DFT results

When C33Si67 glass (ρ = 2.376 g/cm³) is calculated with DFT (r2SCAN) (remark: a learned potential made the glass), the static dielectric constant is 15.550.
When GeO2-ZrO2-HfO2 glass (40 mol% ZrO2 and 20 mol% HfO2, balance GeO2) is calculated with r2SCAN+rVV10 (remark: a learned potential made the glass), the electronic dielectric constant is 3.90 and the static dielectric constant is 15.0.
We ran r2SCAN+rVV10 on C5N18Si77 glass (ρ = 2.630 g/cm³) (remark: a learned potential made the glass) and found that its pressure is 1.5 GPa.
We ran r2SCAN+rVV10 on Ta2O5-Nb2O5-HfO2 glass (molar ratio 50.9:24.6:24.6) (remark: a learned potential made the glass) and found that its harmonic heat capacity (500 K) is 0.386 J/(g K) and its harmonic heat capacity (600 K) is 0.400 J/(g K).